formula  space group  system  functional  remark  result  measured
BaSrHfSnO6  F-43m  -  HSE06  -  calculated band gap Eg 5.92 eV  -
V2NbO6  P1  -  r2SCAN+U  without scattering by spins  BTE-calculated LTC along the a axis at 300 K using r2SCAN+U 9.60 W/(m·K); lattice contribution to the thermal conductivity along b at 300 K (Peierls–Boltzmann equation, r2SCAN with a Hubbard U correction) 8.27 W/(m·K); κL along c at 300 K (r2SCAN+U, phonon BTE) 9.09 W/(m·K); phonon thermal conductivity κph in the direction where it is highest, from the Boltzmann equation with r2SCAN+U at 300 K 9.64 W/(m·K); average lattice thermal conductivity of the isotopically pure crystal at 300 K (BTE, r2SCAN+U) 8.85 W/(m·K)  -
Bi2Sc3Se  Immm  -  r2SCAN  -  K0 69 GPa  -
K2CeCu2S4  C2/m  -  HSE06  -  net spin moment 0.00 μ_B/atom  -
Ca2SnSiAs4  I-4  -  r2SCAN+rVV10  -  V/N 26.1 Å3/atom  -
tetragonal barium dioxide  I4/mmm  carriers: holes  PBEsol, with the gap widened to HSE06's  -  high-frequency dielectric constant with the band gap corrected to the HSE06 value 3.2; total (electronic + ionic) dielectric constant with the gap shifted to that of HSE06 18.7  -
NiTlAsO4  R-3  -  r2SCAN  -  calculated density 6.18 g/cc; signed distance to the hull of all other phases (positive above) -14 meV/atom; cohesive energy per atom 4.28 eV atom⁻¹  -
Li5InS4  Pmmn  -  r2SCAN+rVV10  -  κL along the highest-κ direction at 300 K (r2SCAN, BTE) 3.64 W/(m·K)  -
gadolinium titanium tantalate (GdTiTaO6)  P312  -  HSE06, on the structure from r2SCAN+U  -  high-frequency dielectric constant 4.33  -
CdMgO2  Pna21  temperature: 900, bands: hse06, carriers: electrons, doping: 19  r2SCAN's bands fitted to HSE06's (with spin-orbit coupling)  -  Eg of the adopted band structure in HSE06 with spin-orbit interaction 2.89 eV  -
La2Sn2O7  Fd-3m  -  HSE06  -  calculated minimum vertical gap between the valence and conduction bands 4.40 eV  optical gap 3.93 eV (cubic, hydrothermal powder, 13 nm crystallites, from absorption edge, UV-vis diffuse reflectance)
Ti2Sc2O7  Fd-3m  -  r2SCAN+rVV10  -  shear modulus 109 GPa; modulus of elasticity 280 GPa  -
SnTlLiO4  Pmc21  -  Boltzmann equation in the hybrid HSE06  -  relative coherence contribution to the lattice thermal conductivity at 300 K (BTE, HSE06) 6.96 %; lattice thermal conductivity anisotropy κ_max/κ_min at 300 K (HSE06) 2.2; HSE06 lattice thermal conductivity along the least conductive direction at 300 K 3.55 W/(m·K); average frequency-normalised phonon broadening at 300 K at the HSE06 level 3.3 %; direction-averaged lattice thermal conductivity κ_lat at 300 K from the HSE06 phonon BTE 4.97 W/(m·K)  -
TaPd2  Immm  -  r2SCAN  -  shear modulus 78 GPa; modulus of elasticity 210 GPa  -
ilmenite-type manganese metastannate  -  -  r2SCAN  -  K0 161 GPa  MnSnO3 (perovskite, Pnma): bulk modulus 196 GPa (high-pressure phase, extrapolated to zero pressure, diamond-anvil powder XRD)
scandium(III) phosphate (ScPO4)  C2221  -  r2SCAN  -  maximum phonon frequency ω_max at the Gamma point (no NAC) 1208 cm⁻¹; IR intensity ratio I_max(770–1250 cm⁻¹)/I_total(full spectrum) 27 %; maximum IR mode intensity (770–1250 cm⁻¹) 1849 km/mol per formula unit; total IR intensity per unit volume between 770 and 1250 cm⁻¹ 42.89 km/mol per Å³; wavenumber of the most intense infrared band in the 770–1250 cm⁻¹ region 1031 cm⁻¹  -
Ge2Se3  P21/c  (100) surface  r2SCAN+rVV10  -  IP 5.75 eV  -
Be4Te3Se  P-4m2  temperature: 300, mass of: Se, mass: 127.6  Boltzmann equation in r2SCAN+rVV10, with Se's mass set to 127.6  -  share of κ_lat due to interband phonon tunnelling at 300 K (r2SCAN, Boltzmann equation, mass substitution on one element) 0.00 %; r2SCAN BTE 4ph share of heat-carrying phonon scattering at T = 300 K with mass substitution on one element 6.0 %; phonon mean free path at 50% cumulative lattice thermal conductivity at 300 K (BTE, r2SCAN, one element's mass changed) 123.2 nm; r2SCAN phonon thermal conductivity in the a direction at 300 K from Boltzmann transport theory with one element's mass artificially altered 50.92 W/(m·K); b-axis lattice thermal conductivity at 300 K (BTE, r2SCAN) with the atomic mass of one element changed 50.92 W/(m·K); r²SCAN Boltzmann transport lattice thermal conductivity κ_lat along c at 300 K with an artificial mass for one element 40.71 W/(m·K)  -
cubic silver tantalate  -  -  r2SCAN with the gap of HSE06, with independent particles  -  maximum principal long-wavelength index of refraction 2.26; single-oscillator energy E0 7.5 eV  -
HgLiCl3  Pnma  -  r2SCAN+rVV10  -  formation energy -1.29 eV atom⁻¹  -
SrCaSn  Pnma  -  HSE06  -  calculated minimum vertical gap between the valence and conduction bands 0.65 eV  -
BiGeTe3  P-31m  -  r2SCAN+D4  -  V/N 34.5 Å3/atom  -
ZrAgKTe3  Cmcm  -  HSE06  without spin-orbit coupling  calculated band gap Eg 0.21 eV  -
PdNiSi2  Pmc21  (111) surface, treated as non-magnetic  r2SCAN+rVV10  -  specific surface energy 1.79 J/m²  -